crystal, symmetry, case, experiment, functional, remark, result
perovskite-type BaTiO3 in which lanthanum replaces 3 of the barium atoms and aluminum replaces 3 of the titanium atoms in 8 formula units, -, "stress-free SQS, one configuration, sp. gr. Cm, pseudocubic c ≥ b ≥ a", -, r²SCAN+rVV10, not checked against measurements, a-axis lattice constant 3.905 Å; unit-cell edge length b 3.920 Å; unit-cell edge length c 3.920 Å; V/f.u. 59.99 Å3; mean metal–anion–metal bridging angle between octahedra 175.8 °
layered hexagonal (held flat) GaN with Sr on 8.33% of the cation sites and Si on 8.33% of the cation sites, -, "stress-free, one quasi-random Ga40Sr4Si4N48 cell", -, DFT (PBEsol), not checked against measurements, a-axis lattice constant 3.394 Å; cell parameter c 4.633 Å
Be/Zr co-doped rocksalt AlN with 12.5% Be and 12.5% Zr on the cation sites, -, "stress-free, Al36Be6Zr6N48 SQS supercell, one configuration", -, r²SCAN+rVV10, not checked against measurements, a-axis lattice constant 4.133 Å
silicon carbide, F-43m, hydrostatic pressure fixed at 8 GPa, "SiC (3C, F-43m) at ambient pressure: a = 4.36 Å (298 K)", DFT (r2SCAN), -, cell parameter a 4.307 Å
(111)-stacked superlattice of perovskite-structured BaTiO3 and BaSnO3, -, "alternating 2 and 2 cation layers, zero stress, space group R-3m, pseudocubic axes with a ≤ b ≤ c", -, r²SCAN+rVV10, not checked against measurements; its symmetry isn't settled, a-axis lattice constant 4.052 Å; unit-cell edge length b 4.052 Å; unit-cell edge length c 4.052 Å; V/f.u. 66.52 Å3; mean metal–anion–metal bridging angle between octahedra 179.9 °
polar o-Hf0.5Zr0.5O2 co-doped on the cation sublattice with La (6.25%) and W (3.12%), -, "stress-free, Zr15Hf14La2WO64 SQS supercell, one configuration", -, r²SCAN+rVV10, not checked against measurements, a-axis lattice constant 5.282 Å; cell parameter b 5.083 Å; cell parameter c 5.102 Å
"(Ca, Si) co-doped layered hexagonal Al0.75Sc0.25N with 2.08% Ca and 2.08% Si on the cation sites, layers held flat", -, "stress-free, Al34Sc12SiCaN48 SQS supercell, one configuration", -, r²SCAN+rVV10, not checked against measurements, a-axis lattice constant 3.407 Å; cell parameter c 4.254 Å
polar o-Hf0.5Zr0.5O2 co-doped on the cation sublattice with Sc (9.38%) and P (9.38%), -, "stress-free, Hf13Zr13Sc3P3O64 SQS supercell, one configuration", -, DFT (PBEsol), not checked against measurements, a-axis lattice constant 5.282 Å; cell parameter b 5.002 Å; cell parameter c 5.047 Å
Li/Si co-doped rocksalt AlN with 8.33% Li and 16.7% Si on the cation sites, -, "stress-free, Al36Si8Li4N48 SQS supercell, one configuration", -, DFT (PBEsol), not checked against measurements, a-axis lattice constant 4.025 Å
"Al0.67Sc0.33N:Zn,O (layered hexagonal, planarity enforced, Zn = 2.08% of cations, O = 2.08% of anions)", -, "stress-free, Al31Sc16ZnN47O SQS supercell, one configuration", -, DFT (PBEsol), not checked against measurements, a-axis lattice constant 3.433 Å; cell parameter c 4.283 Å
(110)-stacked superlattice of perovskite-structured BaTiO3 and BaZrO3, -, "1/1 cation-plane stacking, stress-free, P4mm, pseudocubic a ≤ b", -, DFT (PBEsol), not checked against measurements, a-axis lattice constant 4.053 Å; unit-cell edge length b 4.053 Å; unit-cell edge length c 4.169 Å; V/f.u. 68.48 Å3; mean metal–anion–metal bridging angle between octahedra 175.1 °
nonpolar layered hexagonal AlN with its layers kept flat and 16.7% of its cation sites taken by Y in unbroken chains along c, -, "Al40Y8N48 periodic cell, no epitaxial constraint, relaxed lattice", -, DFT (PBEsol), not checked against measurements, a-axis lattice constant 3.387 Å; cell parameter c 4.436 Å
"sphalerite-type AlN with Ca and Ge occupying 4.17% and 4.17% of the cation sublattice, respectively", -, "stress-free, Al44Ca2Ge2N48 SQS supercell, one configuration", -, DFT (PBEsol), not checked against measurements, a-axis lattice constant 4.413 Å
"(Mg, Zr) co-doped layered hexagonal AlN with 8.33% Mg and 8.33% Zr on the cation sites, layers held flat", -, "wz (0001) in-plane lattice, ε∥ = +2%, 1 SQS, Al40Mg4Zr4N48", -, DFT (r2SCAN), not checked against measurements, a-axis lattice constant 3.242 Å; cell parameter c 4.398 Å
"sphalerite-type Al0.75Sc0.25N with Mg and Hf occupying 2.08% and 2.08% of the cation sublattice, respectively", -, "stress-free, Al34Sc12HfMgN48 SQS supercell, one configuration", -, DFT (r2SCAN), not checked against measurements, a-axis lattice constant 4.515 Å
zinc blende AlN with Sr on 12.5% of the cation sites and Ti on 12.5% of the cation sites, -, "stress-free, one quasi-random Al36Sr6Ti6N48 cell", -, r²SCAN+rVV10, not checked against measurements, a-axis lattice constant 4.532 Å